* W on an Al site at the Σ7 (321)[-111] symmetric tilt grain boundary of CsCl-structured RuAl, Al substitutional site, 2.8 Å off the boundary plane, 1 solute/1.00 nm²: r2SCAN (remark: not checked against measurements) segregation energy from substitutional solution in the RuAl bulk (negative when the solute is bound) 0.31 eV
* Ru-site Co at the coincidence interface of RuAl(110) on O-terminated α-quartz SiO2(0001), substituting at the most open Ru lattice site, areal density one solute per 1.26 nm², 10:6 cell matching, rotation angle 0°, SiO2 in-plane strains of 1.1% and -1%: r2SCAN (remark: not checked against measurements; an idealized interface, with no sites tried inside the SiO2; the partner has distorted; the host has moments that may be an artifact; the interface was relaxed in a higher electronic state) segregation energy from substitutional solution in the RuAl bulk (negative when the solute is bound) -1.05 eV
* P on the Al site at the coincidence interface between RuAl(110) and Ta-terminated TaN(0001) in the WC structure, substitution at the most compressed Al site, coverage one solute per 1.51 nm², 6 and 10 surface cells matched, relative rotation 24.7°, TaN strained 1.6% and -0.5%: r2SCAN (remark: not checked against measurements; an idealized interface, with no sites tried inside the TaN) segregation energy from substitutional solution in the RuAl bulk (negative when the solute is bound) 0.45 eV